Calculated properties

Cu2CoHfSe4 (space group I-42m) | HSE06 hybrid DFT | magnetic moment: 0.00 μ_B/atom
ordered Ba₀.₅Sr₀.₅Te (space group No. 160) | r2SCAN meta-GGA | enthalpy of formation: -2.01 eV per atom